DFT results

At the r2SCAN meta-GGA level, rhombohedral FrPuF$_6$ (R$\bar{3}$, no. 148) shows a splitting between the top valence band and the next same-spin band of 0.00 eV and an energy separation between the spin-up and spin-down valence-band maxima of 1.34 eV.
According to r2SCAN+U, orthorhombic Sr$_4$CoSbO$_8$ (Cmmm, no. 65) has a splitting between the top valence band and the next same-spin band of 0.32 eV.
At the r2SCAN+U level, monoclinic NaCrP$_2$O$_7$ (P2$_1$/c, no. 14) shows a splitting between the top valence band and the next same-spin band of 0.06 eV.
According to r2SCAN+U, CaNi2O4 (C2/c) has a splitting between the top valence band and the next same-spin band of 0.05 eV.
At the r2SCAN+U level, RbCrP2O7 (P21/c) shows a splitting between the top valence band and the next same-spin band of 0.00 eV.
At the r2SCAN meta-GGA level, cubic BaGd$_2$O$_4$ (Fd$\bar{3}$m, no. 227) shows a splitting between the top valence band and the next same-spin band of 0.30 eV.
At the r2SCAN+U level, UK₂Cl₆ (P1̄) shows a splitting between the top valence band and the next same-spin band of 0.04 eV and an energy separation between the spin-up and spin-down valence-band maxima of 1.49 eV.
At the r2SCAN meta-GGA level, Cs2Zn3NpF12 (R-3m) shows a splitting between the top valence band and the next same-spin band of 0.07 eV and an energy separation between the spin-up and spin-down valence-band maxima of 0.26 eV.
At the r2SCAN+rVV10 level, monoclinic C$_{12}$H$_8$CuN$_{10}$ (P2$_1$/c, no. 14) shows a splitting between the top valence band and the next same-spin band of 0.00 eV and an energy separation between the spin-up and spin-down valence-band maxima of 0.23 eV.
At the r2SCAN+rVV10 level, triclinic C$_{14}$H$_{22}$Cl$_4$N$_2$NiO$_{10}$ (P$\bar{1}$, no. 2) shows a splitting between the top valence band and the next same-spin band of 0.16 eV and an energy separation between the spin-up and spin-down valence-band maxima of 0.22 eV.
At the r2SCAN+U level, triclinic ZnVSF$_5$ (P$\bar{1}$, no. 2) shows a splitting between the top valence band and the next same-spin band of 0.04 eV.
At the r2SCAN+U level, monoclinic MgCoSi$_2$O$_6$ (C2/c, no. 15) shows a splitting between the top valence band and the next same-spin band of 0.15 eV.